Calculated properties

According to PBEsol+DMFT, the (010) surface of IrNi5 in Amm2 (3.8 Å film) has a calculated band gap E_g of 0.00 eV.

According to PBEsol, La5Lu3Si8O28 in P1 (remark: doubtful: two programs disagree under PBEsol) has an average electron effective mass of 0.86 m_0.

At the HSE06 level, a neutral iron vacancy (site 2 of 3) in Fe3Li4NbO12 in P2, monoclinic (supercell of 40 atoms) (remark: not the ground state) shows a calculated gap between the highest occupied and lowest unoccupied levels of 0.435 eV, a net spin magnetic moment per cell of 20 Bohr magnetons and a largest local spin magnetic moment μ_spin of 2.566 Bohr magnetons.

According to LDA, SrMgH4 in Cmc21 (remark: doubtful: it includes the strain energy of another functional's geometry) has a heat of formation of -0.53 eV atom⁻¹.

According to r2SCAN, cadmium on the indium site (site 2 of 3) in AsB3In3P5 in P3m1, trigonal (1 in every 9 substituted) has a lattice parameter along the a axis of 3.647 Å, a cell length c of 19.16 Å, a ⟨d⟩ from the doped site to its 4 NNs of 2.457 Å and a relative variation of the volume per atom of -1.199 %.

At the LDA level, the (110) face of CuPd3Zn in Cmcm, orthorhombic (film 7.9 angstroms in thickness) (remark: doubtful) shows a DOS near E_F (about ±0.2 eV) of 0.544 states/eV per atom.

At the r2SCAN+rVV10 level, lead on the bismuth site (6-fold site) in pilsenite (Bi4Te3) in R-3m, rhombohedral (1 in every 16 substituted) shows an energy of substitution of -0.45 eV.

At the PBEsol+U level, the (100) face of CrF6InSc in C2, monoclinic (film 5.8 angstroms in thickness) shows an ionisation energy of 5.39 eV.

According to HSE06, magnesium on the palladium site (next to 7 Pd and 5 Ti) in Pd3Ti2 in C2/m, monoclinic (1 in every 18 substituted) has a DOS near E_F (about ±0.4 eV) of 0.492 states/eV per atom.

At the r2SCAN level, Co4GeNi3RuSi3 in Pm, monoclinic shows a density of 8.306 g/cm³, an average nearest-neighbour interatomic distance of 2.335 Å, a lattice parameter along the a axis of 4.938 Å, a unit-cell parameter b of 3.754 Å, a cell length c of 7.223 Å and a conventional unit cell angle β of 90.70 deg.

According to WC, the (101) face of Ba3Lu2O6 in I4/mmm, tetragonal (film 4.2 angstroms in thickness) has an EA of 0.42 eV.

According to LDA, Nb2SnTe6 in C2/m, monoclinic has a DOS near E_F (about ±0.4 eV) of 0.512 states/eV per atom.

At the SG4 level, the (100) face of GaRuV in I4mm, tetragonal (film 10.5 angstroms in thickness) shows a DOS near E_F (about ±0.2 eV) of 0.727 states/eV per atom.

According to MACE-MPA-0 (machine-learned potential), ScPtPdIn in F-43m has a heat of formation of -0.90 eV atom⁻¹.

According to r2SCAN+rVV10, Au substituting for Pb in galena (PbS) in Fm-3m (1 in 16) (remark: doubtful) has an energy of substitution of 2.08 eV.

According to r2SCAN, the (110) face of KLiMgO2 in C2/m, monoclinic (film 9.5 angstroms in thickness) has an EA of 1.33 eV.

According to r2SCAN+D3(BJ), the (010) surface of Cu2ZnSiS3Se in Cm (11.1 Å film) has an ionisation energy of 5.67 eV.

At the r2SCAN level, In3Sc2Sr in P4/mmm, tetragonal shows a lattice parameter along the a axis of 3.685 Å and a cell length c of 11.31 Å.

According to LDA, the (110) surface of MnGe4Se5 in I4 (12.3 Å film) has a magnetization M of 0.50 Bohr magnetons per atom.

According to HSE06, antimony on the vanadium site in O5VY2 in C2/c, monoclinic (1 in every 4 substituted) has a calculated gap between the highest occupied and lowest unoccupied levels of 2.405 eV, a net spin magnetic moment per cell of 2 Bohr magnetons and a largest local spin magnetic moment μ_spin of 0.781 Bohr magnetons.

According to PBEsol, PdRhTi4 in P4/mmm, tetragonal has a DOS near E_F (about ±0.4 eV) of 0.715 states/eV per atom.

According to r2SCAN, CdHg6SeTe6 in Imm2, orthorhombic has a shear modulus (VRH average) of 13.84 GPa, a VRH Young's modulus of 37.35 GPa, an isotropic Poisson ratio (VRH) of 0.349, a longitudinal sound speed in the polycrystalline material of 2.834 km s⁻¹, a shear sound speed (polycrystalline) of 1.365 km s⁻¹ and a θ_D^el of 140.3 K.

At the HSE06+D3 level, an atomically thin sheet of AsClSe in C2/m, monoclinic (1-layer) shows an energy of cleavage of 0.19 J/m2.

At the MS2 level, AlGaSTe2 in Cc, monoclinic (remark: doubtful: it includes the strain energy of another functional's geometry) shows a heat of formation of -0.57 eV atom⁻¹.